Within r²SCAN+SOC + Boltzmann transport with a constant mean free path, cubic Pt7Cu (Fm-3m, cubic) (r2SCAN structure) (remark: not checked against measurements) is found to have a transverse orbital magnetoresistance Δρ/ρ (averaged over three axes, with field times mean free path at 100 T nm) of 2.7 %, a transverse orbital magnetoresistance Δρ/ρ (averaged over three axes, with field times mean free path at 1000 T nm) of 54 %, a longitudinal orbital magnetoresistance Δρ/ρ (averaged over three axes, with field times mean free path at 100 T nm) of 1.6 % and a longitudinal orbital magnetoresistance Δρ/ρ (averaged over three axes, with field times mean free path at 1000 T nm) of 37 %.

A F-on-O substitution (F_O) in rhombohedral ZnInGaO4 (R3m, rhombohedral) (ordered model, (1 Ga + 3 Zn)-coordinated O site, charge +1, no free-carrier scattering, 1e20 defects/cm³, averaged over directions) was studied in r²SCAN + T-matrix and Boltzmann transport (remark: this method missed its lab check on dopants that give free carriers; the defect's scattering is probably a little low; the real, disordered material conducts heat much less well; probably a little high, from the phonon mesh), where its reduction of the lattice thermal conductivity at 300 K equals 13 % and its added thermal resistivity at 300 K equals 6.1 m K/kW.

the capture of a free electron by vapor-phase MoO2Cl2(OH2) with dissociation to MoO2Cl2⁻ + H2O was studied in PBE0-D3(BJ)//ωB97X-D3(BJ) (remark: not checked against measurements), where its thermochemical threshold energy at 0 K equals -2.30 eV.

Within hybrid DFT (HSE06), tetragonal (P42/nmc) HfO2 with Lu on 12.5% of the cation sites and Nb on 12.5% of the cation sites (stress-free, one quasi-random Hf24Lu4Nb4O64 cell) (remark: not checked against measurements; the tetragonal cell is distorted, and is tetragonal only on average) is found to have a mean optical permittivity of 4.50.

Within r²SCAN on HSE06 geometries, a defect pair of a N-on-O substitution and the F interstitial (N_O–F_i) in monoclinic HfO2 (P2_1/c, monoclinic) (charge -1, spin 1/2, on the O site with 3 Hf at a mean 2.08 Å, about C1 symmetry, nucleus: Hf with 6 O at 2.07 to 2.31 Å, 1 N at 2.10 Å and 1 F at 2.25 Å, 2.1 Å from the atom with the most spin) (remark: this charge is never the stable one; the isotropic part lacks core polarization) is found to have an isotropic ¹⁷⁷Hf hyperfine coupling a of 1.42 MHz and an axial ¹⁷⁷Hf hyperfine coupling b (A∥ = a + 2b) of 2.26 MHz.

monoclinic (P21/c) HfO2 with V on 3.12% of the cation sites and N on 1.56% of the anion sites (stress-free, one quasi-random Hf31VO63N cell) was studied in hybrid DFT (HSE06), where its mean static permittivity (at fixed strain) equals 17.5, its lowest principal static permittivity (at fixed strain) equals 15.1, its middle principal static permittivity (at fixed strain) equals 18.3 and its highest principal static permittivity (at fixed strain) equals 19.2.

A C atom (in CH3; bonded to 3 H, and to 2 Ru of the surface) of reacted GaMe3 (split into CH3Ga (on Ru), CH3 (on Ru) and CH3 (on Al and Ru)) on clean RuAl(110) (coverage 1.00 per nm²) was studied in r²SCAN ΔSCF on r²SCAN+rVV10 geometries (remark: its lab check passed, but had no case like this; other products may be lower), where its core-level C 1s binding energy (from the Fermi level, calibrated to one measured line) equals 283.88 eV.

Within DFT (r2SCAN), a Ga atom (neighbours O at 1.79, 1.86, 1.88 and 1.88 Å; nearest metal Zn at 2.83 Å; 2.54 Å from the defect) at interstitial H (charge 0; as H on metal; nearest metals Ga at 1.8 Å, Ga at 2.5 Å, Zn at 2.7 Å, Zn at 3.1 Å and Zn at 3.3 Å) in amorphous mixed oxide of indium, gallium and zinc in the atomic proportions 1:3:6 (remark: a learned potential made the glass; this form is never the stable one in HSE06) is found to have a net s spin on the atom (in its PAW sphere) of -0.002 electrons, a net p spin on the atom (in its PAW sphere) of -0.003 electrons and a net d spin on the atom (in its PAW sphere) of 0.001 electrons.

Within DFT (PBEsol), S_Si at the (112)[1-10] STGB in C11b MoSi2 (1.22 solute atoms per nm²) (remark: not checked against measurements) is found to have a segregation energy from the same sort of site in bulk MoSi2 (negative if bound) (most stable site) of -0.95 eV.

Within CCSD(T)//ωB97X-D3(BJ), the gas-phase dissociation SnH3(SMe) → SnH3 + SMe (remark: not checked against measurements) is found to have a bond dissociation energy at 0 K of 2.92 eV.

Within harmonic transition-state theory on RPBE//rev-vdW-DF2, Cl transfer from adsorbed cyclo[C(CH3)(SiCl2)CHCHCHCH] to the Si-terminated PtSi(011) surface (indexed with b < a < c) to form adsorbed cyclo[C(CH3)(SiCl)CHCHCHCH] is found to have a log10 of the forward rate constant in s⁻¹ (200 °C) of 10.6, a log10 of the forward rate constant in s⁻¹ (300 °C) of 11.1 and a log10 of the forward rate constant in s⁻¹ (400 °C) of 11.4.

Within LDA on r²SCAN+rVV10 geometries, (Y_Zr, V_O) defect pair at the 180° domain wall parallel to (010) in the polar orthorhombic Pca2₁ phase of ZrO2 (with the tetragonal pattern kept and the polar layers in register, charge +1, defect at (0, 0, 0) and (0.25, -0.25, 0.25) of the non-polar parent's cell, 3-fold O site, one defect per 54 Å² of wall) (remark: not checked against measurements; the defect's form is only metastable; the wall slides freely from some places; uncorrected for its images' field, which can attract the wall) is found to have a binding energy to the wall (positive if they attract) of 0.458 eV.

cyclo-CH2CH2CH2CHCH adsorbed on Ru(10-11) was studied in r²SCAN+rVV10//rev-vdW-DF2 (remark: the same calculation in rev-vdW-DF2 missed its lab check), where its adsorption energy (negative if bound) equals -2.09 eV and its formation energy (against CH4(g) and H2(g)) equals 3.33 eV.

Within DFT (PBEsol), the exchange of a host Al atom with a neighboring Al vacancy in tetragonal Ru2Al3 (I4/mmm, tetragonal) (2.7 Å jump with fractional vector -0.5, -0.5, -0.11, from the 4e Al site to an equivalent one) (remark: not checked against measurements) is found to have an energy barrier of 0.82 eV.

Within r²SCAN molecular dynamics, one impact of a neutral 5 eV H atom on Cl-passivated 2×1 Si(100) surface with each dimer atom capped by a single Cl (incident along the normal, on a line that passes 1.91 Å from Si 1.2 Å below the top and 0.14 Å from Si 2.5 Å below the top, slab at 0 K, depths below the host's highest atom, negative above it) (remark: one trajectory, not a mean) is found to have a kinetic energy of the projectile (at 0.3 fs) of 5.04 eV, a kinetic energy of the projectile (at 2.3 fs) of 5.01 eV, a kinetic energy of the projectile (at 4.4 fs) of 4.99 eV, a kinetic energy of the projectile (at 6.4 fs) of 5.04 eV, a kinetic energy of the projectile (at 8.4 fs) of 5.14 eV and a kinetic energy of the projectile (at 10.4 fs) of 5.25 eV.

Within DFT (r2SCAN), Te on O's site in monoclinic ZrO2 (P21/c) (on the O site with 4 Zr neighbours at a mean 2.21 Å, net spin 1 μB at charge +5 and 0 μB at charge +4, in a metastable form at charge +5) (remark: it has rearranged away from the named sites; one charge is never the lowest (negative U); an unsure charge correction; such energies were too low in their lab check) is found to have a vertical emission energy if radiative (electron capture at charge +5) of 2.95 eV.

breakdown of Co(CH2CHCH2)(CO) already adsorbed on Al/Co-terminated CoAl(110) into Co(CO)* and CH2CHCH2* was studied in rev-vdW-DF2 (remark: a structure isn't fully relaxed), where its Co-C distance in the transition state (breaking bond) equals 2.44 Å, its magnitude of the transition state's imaginary frequency (rigid slab) equals 58 cm-1, its net Bader charge on the adsorbate in the transition state equals -1.12 e and its zero-point correction to the forward barrier equals -0.03 eV.

The ligand transfer O* + SOCl2 → O-SOCl* + Cl*, which hands Cl to a top Y atom (originally bonded to 5 O) on adsorbate-free Y2O3(111) (bixbyite) (1.94 nm² cell) was studied in r²SCAN+rVV10 (remark: not checked against measurements; a lower path may exist), where its activation barrier (from the adsorbed state) equals 0.52 eV, its transition-state energy (relative to the separated reactants) equals -0.83 eV and its reverse barrier equals 1.18 eV.

Within r²SCAN+rVV10 on r²SCAN geometries, a single Ir impurity atom in fluorosilicate glass (FSG) (SiOF) with 7% F (charge -1, Fermi level at mid-gap, mean over cells' lowest sites) (remark: not checked against measurements; the glass is a bond-switching model) is found to have a solution energy (against bulk Ir) of 6.25 eV and a solution energy (against a free Ir atom) of -1.32 eV.

a free-standing (010) film of 6 cation layers cut from polar orthorhombic (Pca21) Hf0.5Zr0.5O2 (polar axis c, Hf and Zr in alternate planes, with 4 H2O taken up on each face per 27 Å² cell) was studied in one-shot HSE06 on r²SCAN+rVV10 orbitals and geometries (remark: the same calculation in r2SCAN+rVV10 missed its lab check), where its surface energy (mean of both faces, relative to the crystal and free H2O at 0 K) equals -0.61 J/m2 and its energy change from the bare film (per H2O taken up, negative if favorable) equals -1.013 eV.

La2Zn5Pb (Cmcm) (r2SCAN structure, axes a < c < b) was studied in LAK, where its ballistic conductance per area (across the (001) plane) equals 0.249 ×10¹⁵ S/m², its ballistic conductance per area (across the (100) plane) equals 0.378 ×10¹⁵ S/m², its ballistic conductance per area (across the (010) plane) equals 0.176 ×10¹⁵ S/m², its ballistic conductance per area (across the (110) plane) equals 0.368 ×10¹⁵ S/m², its ballistic conductance per area (across the (101) plane) equals 0.356 ×10¹⁵ S/m² and its ballistic conductance per area (across the (011) plane) equals 0.235 ×10¹⁵ S/m².

Within r²SCAN-D4//ωB97X-D3(BJ), the gas-phase dissociative electron attachment e⁻ + InCl2(NiPr2) → InCl2⁻ + NiPr2 (remark: not checked against measurements) is found to have a thermochemical threshold energy at 0 K of -1.06 eV.

An O atom (bonded to 2 Al at 1.70 to 1.85 Å and 1 Mg at 1.98 Å; bonded to the added Mg; 3.3 Å into the amorphous Al2O3 from the electrode's outer plane) at Mg on Al's site (2.5 Å into the amorphous Al2O3 from the electrode's outer plane) in a stack of amorphous Al2O3 sandwiched between Mo(110) electrodes with 6.2 additional O atoms/nm² was studied in LAK ΔSCF on r²SCAN geometries (remark: atoms' shifts narrowly missed their lab check; one small model of the interface; the stack has a lower, rebuilt form; the oxide's binding energies are probably too high), where its core-level O 1s binding energy (from the Fermi level, calibrated to one measured line) equals 530.53 eV.

The reaction Mo(NtBu)2(NMe2)2 → Mo(NtBu)2(NMe2)* + NMe2* (Mo(NtBu)2(NMe2)2 = bis(tert-butylimido)bis(dimethylamido)molybdenum) at a full inhibitor layer of ethanol (bound by EtOH → C2H5O* + ½ H2; 5.9 per nm²) on bare Mo(110) (1.54 nm² cell, gas at 10 Pa) was studied in transition-state theory on optB88-vdW//r²SCAN+rVV10 (remark: not checked against measurements; an unconfirmed saddle; its electronic state is in doubt; the inhibitors move aside, over an unknown barrier; with estimated vibrations), where its log10 of the rate constant of the reaction from the adsorbed state in s⁻¹ (250 °C) equals -20.8.

Within DFT (r2SCAN), interstitial O in amorphous In-Ga-Zn oxide (In:Ga:Zn = 1:2:1) (at a site where it rests at charge 0 as a peroxide ion, with O bonded to Zn at 2.00 Å, Zn at 2.03 Å, Zn at 2.14 Å, and O bonded to Ga at 2.03 Å) (remark: a learned potential made the glass; not checked against measurements, and a related check on crystals missed; a single hole may be bound too weakly; one site in one model) is found to have an effective correlation energy U of -1.02 eV.

Within HSE06 on r²SCAN geometries, an H atom (of a hydroxyl; nearest O at 0.970 and 2.21 Å; its O has In at 2.31 Å (which has 6 O), In at 2.32 Å (6 O), In at 2.49 Å (6 O)) at interstitial H (charge -1; as a hydroxyl; nearest metals In at 2.6 Å, In at 2.7 Å, In at 2.7 Å, In at 2.8 Å and In at 2.9 Å) in amorphous form of In2O3 (remark: such values missed their lab check, which had only other elements; a learned potential made the glass; it may ionize in a larger cell; metals trap two of the electrons, and in HSE06 such forms are almost never as stable as charge +1) is found to have a quadrupole coupling C_Q of ²H of 0.291 MHz and a field-gradient asymmetry η of 0.03.

one S atom on free-standing monolayer h-BN with a divacancy was studied in rev-vdW-DF2 on r²SCAN+rVV10 geometries (remark: r2SCAN+rVV10 missed the one such barrier measured; bonds of the sheet break open; the top is no saddle, but the path's highest minimum; only between two bound sites, not for getting free; leaving the opening costs more; partly strain, at r2SCAN+rVV10's lattice constant), where its barrier to pass through the sheet from where it lands equals 0.00 eV.

P in the symmetric tilt Σ3(111)/[1-10] GB of fcc Rh (one solute atom per 0.75 nm²) was studied in RPBE (remark: only its sign in r2SCAN was checked against measurements), where its Rice-Wang change in the work of separation per solute atom (negative if embrittling) (solute left where the cleavage finds it) equals -1.10 eV.

Within DFT (r2SCAN), a suspended 1.02 nm diameter [100]-oriented nanowire of tetragonal NbAs (I4_1md, tetragonal) (16 atoms per repeat, as Nb8As8, 300 K, current along the wire, by projection on atomic spheres) (remark: partly reconstructed from the ideal cut; magnetic here, unlike the bulk, perhaps spuriously) is found to have a share of the ballistic conductance (on the undercoordinated atoms) of 70.0 %.

Within DFT (r2SCAN), a Ga dangling bond (two As and one O neighbours) near the interface of Al2O3 on Ga-terminated GaAs(001) (0.7 Å into the GaAs from interface 1, the upper cation-terminated (001) face of GaAs against Al2O3) (remark: one site in one model; a metastable level in HSE06; the same calculation in HSE06 failed its lab check on Si and SiC) is found to have a transition level above valence band of GaAs (+1/0) of 0.78 eV.

The reaction Mo(CO)6 → Mo(CO)5* + CO* at a full inhibitor layer of trichloro(propyl)silane (bound by Si(nPr)Cl3 → SiC3H7* + 3 Cl*; 1.3 per nm²) on clean tungsten (110) surface (1.48 nm² cell) was studied in rev-vdW-DF2//r²SCAN+rVV10 (remark: not checked against measurements; an unconfirmed saddle; the inhibitors move aside, over an unknown barrier), where its transition-state energy (relative to the separated reactants) equals -2.56 eV, its activation barrier (from the adsorbed state) equals 0.37 eV and its shift of the transition-state energy by the inhibitor (inhibited less uninhibited surface, each at its best site) equals 2.29 eV.

Within LAK on r²SCAN geometries, an O atom (bonded to 1 In and 2 Ga; 2.45 Å from the defect) at an O vacancy (charge +2; the missing O was bonded to 2 In and 1 Ga; nearest metals Ga at 2.0 Å, Ga at 2.4 Å, In at 2.4 Å, In at 3.0 Å and Ga at 3.0 Å) in amorphous mixed oxide of indium, gallium and zinc in the atomic proportions 1:3:2 (remark: such values missed their lab check; a learned potential made the glass; includes a lasting rearrangement of the glass) is found to have a quadrupole coupling C_Q of ¹⁷O of 5.01 MHz.